DFT results

[rVV10] HfZrTi2S4Se4 in C2/m, No. 12 (remark: doubtful: the cell and its end members may not have kept one structure): ΔE_mix vs. P2/m ZrTiS2Se2 and P2/m HfTiS2Se2 = 0.142 meV/atom
[HISS+SOC] HfSeHBr in R3m, No. 160: computed energy band gap = 2.8 eV
[HISS] LaZnPS(11-20) slab in R-3m, No. 166, 4.3 Å thin film: computed energy band gap = 2.7 eV
[MS1] HfAuAl in F-43m, No. 216: computed width of the largest electronic gap close to E_F = 0.718 eV, computed highest occupied to lowest unoccupied eigenvalue gap = 0.718 eV
[DFT (PBEsol)] CrMnAl in I4mm, No. 107: Debye temperature (elastic) = 684.7 K
[DFT (PBEsol)] ZnBi2F12, O substituting for F (site 2 of 6) in a sheet, 8.33% O (remark: doubtful): ionization potential = 9.7 eV
[r2SCAN meta-GGA] Sr2In in P31m, neutral In interstitial, 27-atom cell: density of states within about 0.4 eV of the Fermi energy = 0.673 states/eV per atom
[r²SCAN+SOC] HfRhAs in Pnma, (001) surface, 11.3 Å film: density of states within about 0.2 eV of the Fermi energy = 0.356 states/eV per atom